Within r²SCAN + spin-orbit coupling, Ti6MnSb2 (P-62m, no. 189) is found to have a MAE per unit volume of 0.067 MJ/m³ and a MAE of 0.067 meV per magnetic atom.
Within r²SCAN+U, RaMn(CO3)F2 (P63/m, no. 176) is found to have an average partial charge on radium by Bader partitioning of 1.76 e, an average partial charge on manganese by Bader partitioning of 1.58 e, an average partial charge on carbon by Bader partitioning of 2.37 e, an average partial charge on oxygen by Bader partitioning of -1.34 e and an average partial charge on fluorine by Bader partitioning of -0.85 e.
BaAuGa3 (Cmcm, no. 63) was studied in DFT-r2SCAN, where its Re εr at 633 nm wavelength equals -5.4 and its imaginary part of the dielectric constant at a wavelength of 633 nm equals 17.
Within DFT-r2SCAN, Sc3Ni8Ag (R3m, no. 160) is found to have an electric field gradient Vzz at Ag of 0.45 ×10²¹ V/m² and an electric field gradient asymmetry η at the silver nucleus of 0.00.
Within DFT-HSE06, Ca3MnN3 (Cmcm, no. 63) is found to have a calculated band gap of 1.54 eV.
FrKPo2 (P-6m2, no. 187) was studied in r²SCAN+rVV10, where its CBM effective mass equals 0.24 m0.
Rb2CoO3 (Cmce, no. 64) was studied in r²SCAN+U, where its spacing between the uppermost valence band and the next one of like spin equals 0.00 eV.
Within r²SCAN+rVV10, CaIrF6 (C2/m, no. 12) is found to have a mean Ir spin magnetic moment including the spin polarization it induces of 1 Bohr magnetons.
Y5Sc4Pd4 (I4/m) was studied in DFT-r2SCAN, where its bulk modulus B0 equals 67 GPa.
Na2MgHfTe4 (P2/m) was studied in r²SCAN+rVV10, where its electron effective mass for density of states calculations equals 1.4 m0, its 300 K effective density of conduction-band states NC equals 4.3e+19 cm^-3, its gap to the next-higher conduction band equals 1.08 eV, its hole effective mass mh* equals 0.48 m0, its hole density-of-states effective mass equals 1.1 m0 and its effective density of states in the valence band at room temperature equals 2.9e+19 cm^-3.
Cd3(AsO4)2 (cadmium arsenate) (P21/c, no. 14) was studied in DFT-r2SCAN, where its energy offset between the first and second valence bands equals 0.00 eV.
YTh2B6C3 (P6/mmm, no. 191) was studied in DFT-r2SCAN, where its density of electronic states at εF equals 0.23 per eV per atom.